DFT results

| compound | symmetry | case | theory | remark | result |
|---|---|---|---|---|---|
| non-crystalline InGaZnO4 formed by cooling at 270 kelvin per picosecond | - | Ga atom (bonded to 4 O; 3.55 Å from the defect) at interstitial H (charge +1; as a hydroxyl; nearest metals Ga at 2.4 Å, Zn at 2.5 Å, Zn at 2.6 Å, In at 2.9 Å and Zn at 2.9 Å) | LAK on r²SCAN geometries | such values missed their lab check; a learned potential made the glass; includes a lasting rearrangement of the glass | C_Q (e²qQ/h) of ⁷¹Ga 7.9 MHz |
| zinc-blende gallium phosphide | - | oxygen at the phosphorus position (O_{P}), charge +1 | PBEsol | rough, as an atom is too loosely held to be harmonic | smallest eigenvalue of the on-site force-constant matrix of O 3.6 eV/Å²; O self-force constant in the principal direction of intermediate stiffness 9.9 eV/Å²; largest eigenvalue of the on-site force-constant matrix of O 9.9 eV/Å² |
| the gas-phase dissociation GeH(OH)3 → GeH(OH)2 + OH | - | - | PBE0-D3(BJ)//ωB97X-D3(BJ) | not checked against measurements | bond cleavage energy at 0 K 4.33 eV |
| elementary step Ni(CH2CHCH2)(CH2CCH2)* + * → Ni(CH2CHCH2)* + CH2CCH2* on Si-terminated NiSi2(111) | - | - | optB88-vdW//rev-vdW-DF2 | this method puts whole depositions too far uphill | ΔrE for separately adsorbed species -0.49 eV |
| F-covered monoclinic HfO2(-111), 18.3 F atoms/nm² | - | reaction Hf(PMe3)2* + 4 F* → Hf vacancy + HfF4(PMe3)2(g) at a top Hf atom (originally bonded to already come out onto the surface, 6.3 Å from its site, and has 6 F), in a rebuilt form of the surface, 1.31 nm² cell | HSE06-D3(BJ)//r²SCAN+rVV10 | not checked against measurements; a state may be metastable; the surface has many rebuilt forms, and lower ones may exist; the surface is metastable, as it has a lower form | desorption energy (E_des) of the etch product 4.17 eV |
| F-43m 3C-SiC with Ge impurities filling 3.7% of the C sites (N_Ge = 1.8×10²¹ cm⁻³) | - | periodic array of neutral dopants, at the undoped r2SCAN lattice, no spin-orbit coupling | LAK on r²SCAN geometries | not checked against measurements | number of itinerant carriers in the host bands per dopant 0.00 |
| the reaction CH2NHCHC* → CHNHCHC* + H* on Ni(111) | - | - | harmonic transition-state theory on rev-vdW-DF2 | this method missed its lab check on barriers | log₁₀ of the forward rate constant kf (s⁻¹) at 200 °C 9.6; log₁₀ of the forward rate constant kf (s⁻¹) at 300 °C 10.2; log₁₀ of the forward rate constant kf (s⁻¹) at 400 °C 10.7; log10 kb (s⁻¹ per site, unit coverages) at 300 °C 7.3 |
| Al(CH3)2F/W(110) | - | - | RPBE//rev-vdW-DF2 | the same calculation in rev-vdW-DF2 missed its lab check on binding energies; a bond is so stretched that an adsorbate may be little more than its pieces; some starts fell apart, so it may be short-lived | harmonic free energy of adsorption at 10 Pa and 200 °C 0.60 eV; harmonic free energy of adsorption at 10 Pa and 300 °C 0.90 eV; harmonic free energy of adsorption at 10 Pa and 400 °C 1.19 eV |
| the third transition state in the aqueous cleavage of the Ge-H bond of GeH(GeH3)(OH)-H (a cluster model of germanium) by OH⁻ | - | 3 further explicit waters, etchant at 1 mol/L, associative path; at this point: H transfer | B3LYP-D4/C-PCM | - | germanium–hydrogen separation along the bond to the leaving group 3.353 Å; magnitude of the imaginary frequency ν‡ 1378 cm⁻¹ |
| niobium tetratelluride | No. 124 | r2SCAN structure | PBEsol + Boltzmann transport with a constant mean free path | not checked against measurements; without dispersion, so weakly bound layers or chains may lie too far apart | three-axis-averaged transverse orbital Δρ/ρ(0) at Bℓ = 100 T nm (ℓ the mean free path) 1.7 %; three-axis-averaged transverse orbital Δρ/ρ(0) at Bℓ = 1000 T nm (ℓ the mean free path) 43 %; ordinary (orbital) longitudinal magnetoresistance averaged over three axes at a field–mean-free-path product of 100 T nm 0.89 %; ordinary (orbital) longitudinal magnetoresistance averaged over three axes at a field–mean-free-path product of 1000 T nm 27 % |
| amorphous In-Ga-Zn oxide (In:Ga:Zn = 1:1:2) | - | O atom (bonded to 1 In, 1 Ga and 1 Zn at 1.80 to 2.08 Å), defect-free, quenched sample 2 | LAK on r²SCAN geometries | such values missed their lab check; a learned potential made the glass | ¹⁷O quadrupolar coupling constant C_Q 4.69 MHz |
| an N vacancy near the interface of SiO2 on GaN(1-100) | - | 3.3 Å into the GaN from interface 1, total charge +2, reaction: H in the N vacancy → the vacancy + H on a nearby anion | HISS | one path at one site in one model; not checked against measurements | activation barrier in the forward direction 2.31 eV; activation energy for the reverse reaction, Ea,r 1.29 eV; EFS − EIS 1.02 eV |
| amorphous indium gallium zinc oxide with an atomic ratio of In:Ga:Zn = 4:1:1 | - | O atom (neighbours Zn at 1.93 Å (which has 4 O), In at 2.11 Å (5 O), In at 2.14 Å (5 O); H at 2.25 Å; 2.25 Å from the defect) at interstitial H (charge 0; as H on metal; nearest metals Zn at 1.7 Å, In at 2.5 Å, In at 2.7 Å, Zn at 2.9 Å and In at 3.1 Å) | HSE06 on r²SCAN geometries | a learned potential made the glass; the structure isn't a minimum in HSE06; this form is never the stable one in HSE06 | s contribution to the local spin moment in the PAW sphere 0.007 electrons; p component of the local spin magnetization in the PAW sphere 0.156 electrons |
| a 6-atom Ta cluster on Ru(0001) | - | unreacted with the surface | PBEsol | the same calculation in r2SCAN+rVV10 missed its lab check; a larger cell may hold a lower, longer shape | energy of the heaped or upright form less the flat-lying form 1.45 eV |
| one W atom on free-standing monolayer 1T-PtSe2 with two Se vacancies, one in each face and as close as they can be | - | where it lands | r²SCAN+rVV10 | - | Bader charge on the W atom 1.33 e; local magnetic moment on the W atom from Hirshfeld partitioning 0.51 μ_B; total magnetic moment 0 μ_B; shortest W-Pt distance 2.34 Å; shortest W-Se distance 2.50 Å |
| amorphous In-Zn mixed oxide with a molar In-to-Zn ratio of 1:1 | - | O atom (bonded to 1 In and 2 Zn; 3.06 Å from the defect) at an O vacancy holding one H (charge +1; as H on metal; the missing O was bonded to 2 In and 1 Zn; nearest metals In at 2.0 Å, Zn at 2.1 Å, In at 2.2 Å, In at 3.1 Å and Zn at 3.7 Å) | HSE06 on r²SCAN geometries | such values missed their lab check; a learned potential made the glass | ¹⁷O quadrupolar coupling constant C_Q 4.97 MHz |
| H2S/Si(111):CH3, with each top-layer Si bonded to a single CH3 | - | coverage 0.87 per nm², intact | HSE06-D3//r²SCAN+rVV10 | not checked against measurements | electronic adsorption energy ΔE_ads, exothermic negative -0.16 eV |
| 3C-SiC | F-43m | Ca on Si's site, charge -1, 1 unpaired electron, no free-carrier scattering, 1e20 defects/cm³ | PBEsol (partly with r²SCAN force constants) + T-matrix and Boltzmann transport | the same calculation in r2SCAN missed its lab check on dopants that give free carriers; leaves out scattering by the defect's spin or reorientation; may not be converged in the phonon mesh; from a small supercell, whose images affect the defect strongly; sensitive to a small gap between the defect's levels | κL (300 K, defect mass perturbation only) 407 W/mK |
| amorphous indium gallium zinc oxide with an atomic ratio of In:Ga:Zn = 1:4:1 | - | Ga atom (bonded to 5 O; 2.45 Å from the defect) at interstitial H (charge -1; as H on metal; nearest metals Ga at 1.6 Å, Ga at 2.5 Å, In at 2.7 Å, Ga at 2.9 Å and Ga at 3.4 Å) | LAK on r²SCAN geometries | such values missed their lab check; a learned potential made the glass; usually not the lowest form at this charge | C_Q (e²qQ/h) of ⁷¹Ga -19.5 MHz |
| wurtzite-structure AlN containing 2.08 at.% lithium and 4.17 at.% titanium relative to total cations | - | stress-free, one quasi-random Al45Ti2LiN48 cell, single domain | PBEsol | not checked against measurements | elastic constant C11 359 GPa; elastic constant C12 135 GPa; elastic constant C13 110 GPa; elastic constant C33 319 GPa; elastic constant C44 106 GPa |
| shorted metal-ferroelectric-metal structure of Pca2_1 Hf0.5Zr0.5O2(111) with Ru(0001) as top and bottom electrodes | - | 6 cation planes thick, ordered alloy, hcp Ru strained to fit the film, abrupt single-domain model, polarization counted from cubic fluorite, with 1/2 O removed for each outermost cation at its top interface | LDA on r²SCAN+rVV10 geometries | not checked against measurements | average electron barrier of the two contacts, poled up minus poled down -0.12 eV; excess energy of the P↑ state over the P↓ state -0.13 J m-2 |
| the reaction MoO2Br2* + Si* → MoO2Br* + SiBr* on Si-terminated hexagonal MoSi2(10-11) | - | - | harmonic transition-state theory on rev-vdW-DF2 | this method missed its lab check on barriers | log10 of the forward rate constant in site⁻¹ s⁻¹ at 200 °C and unit coverages 3.7; log10 of the forward rate constant in site⁻¹ s⁻¹ at 300 °C and unit coverages 5.3; log10 of the forward rate constant in site⁻¹ s⁻¹ at 400 °C and unit coverages 6.3; log10 kb (s⁻¹ per site, unit coverages) at 300 °C 2.6 |
| insertion reaction SiH4 + SiH2 → Si2H6 in the gas phase | - | - | transition-state theory with Eckart tunneling on ωB97M-V//ωB97X-D3(BJ) | this method missed its lab check on rates; part of the path wasn't followed, so the barrier may be higher; overstated, as the saddle lies below the reactants; may be far slower at low pressure | log10 of the per-collision reaction probability at 100 °C in the high-pressure limit 0.0; log10 of the per-collision reaction probability at 200 °C in the high-pressure limit -0.1; log10 of the per-collision reaction probability at 300 °C in the high-pressure limit -0.3; log10 of the per-collision reaction probability at 400 °C in the high-pressure limit -0.6 |
| the gas-phase ion-pair formation e⁻ + SnMe2I2 → SnMe2I⁺ + I⁻ + e⁻ | - | - | PBE0-D3(BJ)//ωB97X-D3(BJ) | not checked against measurements | thermodynamic threshold (T = 0 K) 6.64 eV |
| gaseous H2CS⁺ | - | doublet, cation of: thioformaldehyde | ωB97X-D3(BJ) | - | harmonic wavenumber of normal mode 1 of 6 in order of increasing frequency 778 cm⁻¹; harmonic wavenumber of normal mode 2 of 6 in order of increasing frequency 1031 cm⁻¹; harmonic wavenumber of normal mode 3 of 6 in order of increasing frequency 1103 cm⁻¹; harmonic wavenumber of normal mode 4 of 6 in order of increasing frequency 1392 cm⁻¹; harmonic wavenumber of normal mode 5 of 6 in order of increasing frequency 3064 cm⁻¹; harmonic wavenumber of normal mode 6 of 6 in order of increasing frequency 3167 cm⁻¹ |
| gas-phase dissociative ionization e⁻ + AlMe(OH) → AlMe⁺ + OH + 2 e⁻ | - | - | ωB97M-V//ωB97X-D3(BJ) | not checked against measurements | thermodynamic threshold (T = 0 K) 11.56 eV |
| amorphous indium gallium zinc oxide with an atomic ratio of In:Ga:Zn = 1:1:4 | - | O atom (neighbours Ga at 1.84 Å (which has 4 O), Zn at 1.93 Å (4 O), In at 2.14 Å (5 O); H at 2.13 Å; 2.13 Å from the defect) at an O vacancy holding two H (charge +1; as two H on metals; the missing O was bonded to 2 In and 2 Zn; nearest metals Zn at 2.0 Å, In at 2.0 Å, Zn at 2.2 Å, In at 2.9 Å and Ga at 3.0 Å) | HSE06 on r²SCAN geometries | a learned potential made the glass; the structure isn't a minimum in HSE06; this form is never the stable one in HSE06 | s contribution to the local spin moment in the PAW sphere 0.005 electrons; p component of the local spin magnetization in the PAW sphere 0.105 electrons |
| bare m-HfO2(-111) surface | - | ordered monolayer of the amine C10H6F17N (R-NH2 → RNH2*, R = 1H,1H,2H,2H-perfluorodecyl), 2.29 molecules per nm², 1 per cell | optB88-vdW on rev-vdW-DF2 geometries | this kind of calculation missed its lab check; such changes were mostly too negative | work function change upon coating (vacuum level shift, no band bending) -0.66 eV |
| dissociation of adsorbed IrF3 into adsorbed IrF2 and F on the Al/Ir-terminated IrAl(110) surface | - | - | harmonic transition-state theory on optB88-vdW//rev-vdW-DF2 | the same calculation in rev-vdW-DF2 missed its lab check on barriers; further bonds break past the saddle | log₁₀ of the forward rate constant kf (s⁻¹) at 200 °C 8.5; log₁₀ of the forward rate constant kf (s⁻¹) at 300 °C 9.5; log₁₀ of the forward rate constant kf (s⁻¹) at 400 °C 10.1; log10 kb (s⁻¹ per site, unit coverages) at 300 °C 7.2 |
| bare Cu(111) versus amorphous TiO2 with 4.1 OH per nm² | - | initial uptake of dichlorobis(cyclopentadienyl)hafnium with no inhibitor, precursor at 10 Pa | transition-state theory on rev-vdW-DF2//r²SCAN+rVV10 (no better than guessing on published processes) | this method missed its lab check on sticking probabilities; first steps on ideal surfaces, not a film's selectivity; one patch of a glass that a learned potential made; the limits are for a further step that takes 1 s or no time; this approach missed its lab check on selectivity; uptake on Cu(111) may be too high; uptake on TiO2 may be too high | lower bound on log10(r_uptake on Cu(111) / r_uptake on TiO2) at 150 °C -10.2; lower bound on log10(r_uptake on Cu(111) / r_uptake on TiO2) at 250 °C -10.7; lower bound on log10(r_uptake on Cu(111) / r_uptake on TiO2) at 350 °C -9.8; upper bound for the uptake rate on Cu(111) relative to that on TiO2, as log10, at 150 °C -2.2; upper bound for the uptake rate on Cu(111) relative to that on TiO2, as log10, at 250 °C -1.6; upper bound for the uptake rate on Cu(111) relative to that on TiO2, as log10, at 350 °C -1.1 |
| orthorhombic-phase (100) Hf0.5Zr0.5O2 on top of a-SiO2 | - | Zr atom (bonded to 7 O at 2.03 to 2.50 Å; 3.0 Å from the defect's centre; 3.6 Å into the orthorhombic Hf0.5Zr0.5O2 from the interface) at interstitial H (charge +1; 4.0 Å into the orthorhombic Hf0.5Zr0.5O2 from the interface) in a stack | HSE06 ΔSCF | atoms' shifts narrowly missed their lab check; one small model of the interface; the alloy is an ordered stand-in | core-level Zr 3d binding-energy shift (relative to the mean line inside the orthorhombic Hf0.5Zr0.5O2 without the defect) 0.08 eV |
| the reactant complex of the gas-phase oxidative addition Mo(CH2CHCH2)Cp(CO) + SiH4 → MoH(CH2CHCH2)(SiH3)Cp(CO) | - | singlet | PBE0-D3(BJ)//ωB97X-D3(BJ) | not checked against measurements | enthalpy relative to the separated reactants at 298 K -5.6 kJ/mol |